{"compound": "RbScS2", "space_group": "P-3m1", "method": "r2SCAN", "unit cell dimension a [Å]": 3.833, "lattice parameter c [Å]": 7.741, "calculated density [g/cm3]": 3.279, "mean nearest-neighbour distance [Å]": 2.796}
{"compound": "Y2Se2Te", "space_group": "Immm", "method": "vdW-DF-C09", "V/N [Å³/atom]": 30.8}
{"compound": "Pb6S2Te3Se", "space_group": "Amm2", "method": "TPSS", "remark": "doubtful: it includes the strain energy of another functional's geometry", "E_mix (ref. Pb3SSe2 and Pb3STe2, both I4/mmm) [meV atom⁻¹]": 13.58}
{"compound": "Hg3Zn3Se4Te2", "space_group": "Cm", "system": "at a pressure of 0.5 GPa", "method": "r2SCAN", "V/N [Å³/atom]": 27.7}